CuRb3S2 (R-3c, #167) | HSE06 hybrid DFT | computed energy band gap: 3.1 eV
Li2Mn2O3 (I4/mmm, #139) | HSE06 hybrid DFT | computed energy band gap: 0.0 eV
Zr2Br3Cl (Pm) | HSE06 hybrid DFT | computed energy band gap: 1.2 eV
Al3CTa5 (P6_3/mcm, #193) | DFT (PBE) | computed energy band gap: 0.0 eV
BiCaLi (F-43m, #216) | r2SCANh | computed energy band gap: 2.2 eV
CaFe3O6 (C2/m, #12) | r2SCAN meta-GGA | computed energy band gap: 0.9 eV
CuGa5S4 (I-4, #82) | HSE06 hybrid DFT | computed energy band gap: 2.0 eV
Pd2GaSn (Pmc21) | r2SCAN meta-GGA | computed energy band gap: 0.0 eV
LiN2Ta (R-3m, #166) | HSE06 hybrid DFT | computed energy band gap: 2.1 eV
Pt3SiTh2 (P4/nmm, #129), spin-paired calculation | r2SCAN meta-GGA | computed energy band gap: 0.0 eV
Mg2AgAlGe2 (P-4m2) | DFT (PBE) | computed energy band gap: 0.0 eV
MnSe4SiTl2 (I-42m, #121) | HSE06 hybrid DFT | computed energy band gap: 1.2 eV
α-gallium germanium telluride | an optimally tuned hybrid with spin-orbit coupling | computed energy band gap: 0.8 eV
Ta3Tc (Fm-3m, #225) | r2SCAN+rVV10 | computed energy band gap: 0.0 eV
epsilon-FeO(OH) (Pmn21) | HSE06 hybrid DFT | computed energy band gap: 3.3 eV
Ba3ClGaS4 (Pnma, #62) | HSE06 hybrid DFT | computed energy band gap: 4.2 eV